DFT results

Compound & Symmetry & Method & Remark & Hole mass (harmonic mean over directions) [m_e] \\
\hline
Cd$_3$Hg$_2$S$_2$Te$_3$ & Imm2 & r2SCAN & doubtful: the gap is so narrow that the bands may be inverted & 0.378 \\